HSE06+D3 predicts that Mo3S5Te [Cm] has a volume of 19.0 Å³/atom.